Calculated properties

Al(CH3CH(CH2)CH3) adsorbed on Al/Cu-terminated η2-CuAl(001) (axes b < c < a)
functional: rev-vdW-DF2
shortest bond from adsorbate Al to surface Al: 2.64 Å
shortest bond from adsorbate Al to surface Cu: 2.72 Å
Al-C bond length within the adsorbate: 2.01 Å
longest C-C bond length within the adsorbate: 1.54 Å

reaction Cu(Me-amd)* → Cu* + Me-amd* on Al-terminated θ-CuAl2(001) precovered with 15.7 Al per nm², 1.46 nm² cell, Me-amd: N,N'-dimethylacetamidinate
functional: r2SCAN+rVV10//rev-vdW-DF2
remark: the same calculation in rev-vdW-DF2 missed its lab check on clean surfaces' barriers
energy of the transition state relative to the gas-phase reactant: -4.92 eV

Sn-substituted Pca2₁ Hf0.5Zr0.5O2, 6.25% of cation sites, uniform cation-plane-crossing switching path through Pbcm (oxygen crosses), (111) film, ε_biax = 0%, one quasirandom Hf15Zr15Sn2O64 cell
functional: HSE06 on r2SCAN+rVV10 geometries
theoretical band gap (at the transition state): 5.39 eV

cubic germanium [Fd-3m], Hf substituting for Ge at the Lomer dislocation, Burgers vector 1/2⟨110⟩, line along ⟨110⟩, glide plane (001), core structure: 5/7 ring, one defect per 16.1 Å of line
functional: dielectric-dependent r2SCAN hybrid on r2SCAN geometries
remark: the same calculation in r2SCAN missed its lab check in Si; may be much too strong, as the cell's other dislocations add to the shear; an electronic state is unsure; the crystal between the cell's cores is strongly sheared
binding energy to the dislocation (positive if they attract, charge 0): 1.24 eV

gaseous NbHEt4⁻, doublet, anion of: tetraethylhydridoniobium
functional: ωB97X-D3(BJ)
largest C-Nb-H angle: 123 degrees

Mn-for-Ti substitutional defect at the coincidence heterointerface between C54 TiSi2(001) and Si-terminated 3C-SiC(111), substituting on the most compressed Ti site, one solute atom per 0.59 nm², matched at 3:7 surface cells, rotated by 10.7°, SiC strained by 1.6% and 1%, with a the shortest axis and c the longest
functional: r2SCAN meta-GGA
remark: not checked against measurements; an idealized interface, with no sites tried inside the SiC
segregation energy from a substitutional site in bulk TiSi2 (negative if bound): -0.03 eV

hydroxylated monoclinic ZrO2 (-111) facet with 4.5 μ-OH groups per nm², surface Zr atom (bonded to 6 O, and to O of the adsorbate; 1.5 Å below the adsorbate-free surface's top heavy atom) beside intact adsorbed EtCOOH, adsorbed at a surface density of 0.75 × 10¹⁴ per cm²
functional: r2SCAN+rVV10
remark: at best metastable, as a reacted form is lower; a bond of the surface opens
shortest bond length Zr-O: 2.09 Å
longest bond length Zr-O: 2.29 Å
bond length Zr-O (to the adsorbate): 2.22 Å

4H-silicon carbide, Pd-for-Si substitution, 4H polytype, charge +1, spin 1/2, on the hexagonal site of Si, about C3v symmetry, nucleus: Si with 4 C at 1.86 to 1.88 Å, 1.86 Å from the atom with the most spin, mean of 3 alike
functional: PBEsol on HSE06 geometries
remark: the isotropic part lacks core polarization
isotropic ²⁹Si hyperfine coupling a: 10.8 MHz
axial ²⁹Si hyperfine coupling b (A∥ = a + 2b): -0.20 MHz

otherwise unpassivated GaAs(110) surface, reaction H* + H* → H2(g) (recombinative desorption) at two bonded surface atoms (Ga-H and P-H), 1.35 nm² simulation cell
functional: RPBE//r2SCAN+rVV10
remark: r2SCAN+rVV10 missed its lab check on barriers; a higher saddle may lie on the way
activation barrier: 1.62 eV
reverse barrier (from the adsorbed products): 1.38 eV

a-In-Zn-O (cation ratio In:Zn = 2:1), O atom (bonded to 4 In; 3.49 Å from the defect) at interstitial H (charge -1; as a hydroxyl; nearest metals Zn at 2.4 Å, In at 2.6 Å, In at 2.7 Å, Zn at 2.8 Å and In at 2.9 Å)
functional: HSE06 on r2SCAN geometries
remark: such values missed their lab check; a learned potential made the glass; it may ionize in a larger cell; metals trap two of the electrons, and in HSE06 such forms are almost never as stable as charge +1; includes a lasting rearrangement of the glass
quadrupole coupling C_Q of ¹⁷O: -2.68 MHz

transition state for aqueous cleavage of the Sn-O bond in the Sn(OH)3-OSn(OH)3 cluster model of SnO2 by OH⁻, 4 further explicit waters, etchant at 1 mol/L, hydrolysis; at this point: Sn-O breaks
functional: ωB97M-V/SMD//B3LYP-D4
Sn-O Wiberg bond order (bond to the leaving group): 0.05

CoSi2 [Fm-3m], Sb migration by the vacancy mechanism, on Si's site, paired with a vacancy of Si, rich limits set by the pure elements or spontaneous vacancies, ignoring other compounds
functional: PBEsol on r2SCAN geometries
remark: the same calculation in r2SCAN missed its lab check; an upper bound; diffusion in real samples may be far faster
activation energy of diffusion with equilibrium vacancies (Co-rich): 3.02 eV
activation energy of diffusion with equilibrium vacancies (Si-rich): 3.89 eV

orthorhombic platinum silicide [Pnma], MnP-type, b < a < c, uniaxial tension along [001], all other stress components relaxed
functional: r2SCAN meta-GGA
remark: in r2SCAN the structure is unstable, or nearly so, even before it's strained
transverse strain (along [100], at 1% tensile strain): -0.2 %
transverse strain (along [100], at 2.5% tensile strain): -0.6 %
transverse strain (along [100], at 5% tensile strain): -1.1 %
transverse strain (along [100], at 7.5% tensile strain): -1.7 %
transverse strain (along [100], at 10% tensile strain): -2.3 %
transverse strain (along [100], at 11.2% tensile strain): -2.7 %

clean TiN(100), surface Ti atom (bonded to 5 N, and to S of the adsorbate; level with the adsorbate-free surface's top heavy atom) beside reacted SOCl2 (split into OS (on Ti) and 2 × Cl (on Ti)), adsorbed at a surface density of 0.86 × 10¹⁴ per cm²
functional: r2SCAN on r2SCAN+rVV10 geometries
remark: other products may be lower
Bader charge of Ti (ground state): 1.88 e
Bader charge of Ti (with the core hole, counting its charge): 1.51 e

aqueous H3PO4 etching of the Si–O bond in Si((CH2)3NH2)(OH)2-OSiH3, a cluster model of a low-κ film or silane monolayer, microsolvated by 3 extra waters, 1 mol/L etchant, associative route
functional: LC-ωPBE-D3(BJ)/SMD//B3LYP-D4
remark: this method missed its lab check
Gibbs energy of the reactant complex relative to the separated reactants (25 °C): -20.7 kJ/mol
Gibbs energy of the intermediate relative to the separated reactants (adduct, 25 °C): 10.9 kJ/mol
Gibbs energy of the second transition state relative to the separated reactants (Si-O breaks and H transfer, 25 °C): 27.2 kJ/mol
Gibbs energy of the product complex relative to the separated reactants (25 °C): -26.6 kJ/mol

SiCl3–Cl bond-breaking step SiCl4* → SiCl3* + Cl* on Si-terminated NbSi2(10-12) with 6.5 CH3 nm⁻² preadsorbed, periodic surface cell of 1.53 square nanometres
functional: harmonic transition-state theory on RPBE//rev-vdW-DF2
remark: the barrier may be too high, as the path starts above the reactants' lowest state; the surface itself rearranges; may include a further rebuilding of the surface; the barrier may be too low, as DFT didn't follow the whole path; may be too fast, as any rise to the separated fragments isn't counted
log10 of the reaction probability per collision from the gas (300 °C, if the layer doesn't block it): -21.5

reaction of F⁻ with the Si(SiH3)3–Br cluster model of halogen-etched Si that breaks the Si–Br bond in water, microsolvated by 6 extra waters, 1 mol/L etchant, associative route
functional: PBE0-D3(BJ)/SMD//B3LYP-D4
remark: this method missed its lab check
Gibbs energy of the reactant complex relative to the separated reactants (25 °C): 31.4 kJ/mol
Gibbs energy of the intermediate relative to the separated reactants (adduct, 25 °C): -23.6 kJ/mol
Gibbs energy of the product complex relative to the separated reactants (25 °C): -40.3 kJ/mol

wurtzite GaN with Mg on 12.5% of the cation sites and Ge on 12.5% of the cation sites, stress-free, one quasi-random Ga36Mg6Ge6N48 cell, uniform polarization reversal through the layered hexagonal structure
functional: r2SCAN meta-GGA
remark: not checked against measurements
switching barrier: 422.6 meV per formula unit
energy of the reversed state relative to the start, with the dopants left in place: 0.1 meV per formula unit
spontaneous polarization (half the charge switched along c): 132.0 μC/cm²

amorphous indium gallium zinc oxide with an atomic ratio of In:Ga:Zn = 1:3:2, In atom (bonded to 5 O; 2.67 Å from the defect) at interstitial H (charge +1; as a hydroxyl; nearest metals Zn at 2.5 Å, Zn at 2.5 Å, In at 2.6 Å, In at 2.7 Å and In at 2.8 Å)
functional: r2SCAN meta-GGA
remark: not checked against measurements; a learned potential made the glass; without the cell's charged background, about 0.2 eV higher per unit of positive charge; with the core hole its sign may differ
initial-state In 1s binding-energy shift (relative to its element's mean in the defect-free film): 0.36 eV
initial-state In 1s binding-energy shift (relative to the same atom without the defect): 0.31 eV

amorphous SiO2 sandwiched between TiN(001) electrodes with 1.7 additional O atoms/nm², N atom (bonded to 6 Ti at 2.05 to 2.20 Å; bonded to the added Ti; in the electrode's outer plane) at Ti on Si's site (2.1 Å into the amorphous SiO2 from the electrode's outer plane) in a stack
functional: r2SCAN ΔSCF
remark: atoms' shifts narrowly missed their lab check; one small model of the interface
core-level N 1s binding energy (from the Fermi level, calibrated to one measured line): 397.38 eV
core-level N 1s binding-energy shift (relative to the mean line inside the electrode without the defect): 0.15 eV

α-quartz SiO2 [P3221], Sn on Si's site next to interstitial Na, in its lowest form at each charge
functional: r2SCAN meta-GGA
remark: depends on the cell's size; not checked against measurements
pressure coefficient of the transition level's height above the valence band (+1/0): 99 meV/GPa
pressure coefficient of the transition level's depth below the conduction band (+1/0): -6 meV/GPa

gaseous W(C2Me2)(CO)5, name: (2-butyne)pentacarbonyltungsten
functional: ωB97X-D3(BJ)
zero-point energy: 3.494 eV

gaseous GaMe2(NSi2H6), name: (disilylamido)dimethylgallium
functional: G0W0@ωB97X-D3(BJ)//ωB97X-D3(BJ)
remark: not checked against measurements
binding energy of occupied level 2 (counted from the highest, with levels of like energy grouped): 10.2 eV
binding energy of occupied level 3 (counted from the highest, with levels of like energy grouped): 10.9 eV
binding energy of occupied level 4 (counted from the highest, with levels of like energy grouped): 11.9 eV
binding energy of occupied level 5 (counted from the highest, with levels of like energy grouped): 12.3 eV
binding energy of occupied level 6 (counted from the highest, with levels of like energy grouped): 12.7 eV
binding energy of occupied level 7 (counted from the highest, with levels of like energy grouped): 13.1 eV

gas-phase dissociative electron attachment e⁻ + InMe2(NC4H8) → InMe2⁻ + NC4H8, ligand: pyrrolidino
functional: CCSD(T)//ωB97X-D3(BJ)
remark: not checked against measurements
thermochemical threshold energy at 0 K: 1.46 eV

ZnS (wurtzite), Mg content 41.7% of cation sites, zero stress, one Zn28Mg20S48 special quasirandom structure (SQS), single-domain
functional: DFT-LDA
remark: not checked against measurements
piezoelectric constant d33: 5.9 pm/V
piezoelectric constant d31: -3.0 pm/V
piezoelectric constant d15: -7.6 pm/V
piezoelectric constant d33,f of a clamped film (along c): 3.38 pm/V

clean RuAl(110) surface, ordered monolayer of the thiol C11H24S (R-SH → RS* + ½ H2, R = undecyl), molecules packed at 5.32 per nm², 2 to a cell
functional: rev-vdW-DF2
remark: this kind of calculation missed its lab check; r2SCAN+rVV10's magnetism here may be an artefact; such changes were mostly too negative
change in work function on coating: -1.46 eV

zinc-blende ZnS(110) with 1 ML of H2S (one per surface Zn), one-third dissociated into SH and H, band of the bend of SH bonded to three Zn (the lower in wavenumber of 2 such; one mode per cell) at the reacting site before the step S-H* + HfCl4 → S-HfCl3* + HCl, slab model with a cell area of 1.2 nm²
functional: rev-vdW-DF2
harmonic wavenumber: 549 cm-1

Si(100)-p(2×2) (clean, buckled dimers), C atom (bonded to 3 H and C; one of 4 alike) of intact adsorbed Zr(NEtMe)4, adsorbed at a surface density of 0.42 × 10¹⁴ per cm²
functional: HSE06 ΔSCF on r2SCAN+rVV10 geometries
remark: its lab check passed, but had no case like this; partly dissociated, with a bond stretched by over 18%
core-level C 1s binding energy (from the vacuum level of the adsorbate-free surface, calibrated to one measured line): 290.25 eV

low-density amorphous InGaZnO4 (5.24 g/cm³), O atom (of those within 4 Å) whose 1s level changes most at an O vacancy (charge 0)
functional: r2SCAN with half a core hole
remark: such values missed their lab check; a learned potential made the glass; some sites aren't minima in HSE06; some sites include a lasting rearrangement of the glass
centroid of the O K-edge absorption (over 528 to 548 eV, with 1 eV broadening, calibrated to ZnO's measured peak, mean over the 4 sites where it's bonded to 1 Ga and 2 Zn): 539.01 eV
centroid of the O K-edge absorption (over 528 to 548 eV, with 1 eV broadening, calibrated to ZnO's measured peak, mean over the 3 sites where it's bonded to 1 Ga and 3 Zn): 539.07 eV
centroid of the O K-edge absorption (over 528 to 548 eV, with 1 eV broadening, calibrated to ZnO's measured peak, mean over the 5 sites where it's bonded to 1 In and 2 Ga): 538.92 eV
centroid of the O K-edge absorption (over 528 to 548 eV, with 1 eV broadening, calibrated to ZnO's measured peak, mean over the 8 sites where it's bonded to 1 In, 1 Ga and 1 Zn): 538.81 eV
shift of the onset of the O K-edge absorption (relative to the same atom without the defect, mean over 33 sites): -0.32 eV
shift of the onset of the O K-edge absorption (relative to the same atom without the defect, lowest of 33 sites): -0.86 eV

cubic iridium [Fm-3m], (111) cleavage with In replacing Ir atoms at the fracture plane, In coverage 3.91 atoms nm⁻² or 1 per 4 primitive 1×1 cells, no net cell charge, cleavage through a 2.22 Å interlayer gap, In on the relaxed free surface after separation
functional: r2SCAN meta-GGA
work function (of the face with In): 4.78 eV

amorphous In-Zn oxide (In:Zn = 1:2), O atom (neighbours Zn at 2.02 Å (which has 4 O), Zn at 2.06 Å (4 O), Zn at 2.08 Å (4 O), In at 2.13 Å (5 O); 2.32 Å from the defect) at an O vacancy (charge +2; the missing O was bonded to 3 In and 2 Zn; nearest metals Zn at 2.2 Å, In at 2.4 Å, In at 2.4 Å, Zn at 2.4 Å and In at 2.6 Å), 1 eV broadening, energy scale calibrated to ZnO's measured peak
functional: r2SCAN with half a core hole
remark: such values missed their lab check; a learned potential made the glass
onset of the O K-edge absorption (where the cross-section reaches 0.25 Mb): 531.43 eV
centroid of the O K-edge absorption (over 528 to 548 eV): 538.61 eV
peak energy of the O K-edge absorption (1st of 3 peaks): 534.0 eV
peak energy of the O K-edge absorption (2nd of 3 peaks): 538.1 eV
peak energy of the O K-edge absorption (3rd of 3 peaks): 544.5 eV

BN [F-43m], Fe on B's site, net spin 0 μB at charge +1 and 1 μB at charge 0, in a metastable form at charge 0
functional: r2SCAN meta-GGA
remark: such energies were too low in their lab check
vertical emission energy if radiative (electron capture at charge +1): 2.69 eV
vertical photoionization energy (electron release from charge 0): 3.75 eV
vertical emission energy if radiative (hole capture at charge 0): 1.25 eV
vertical photoionization energy (hole release from charge +1): 2.30 eV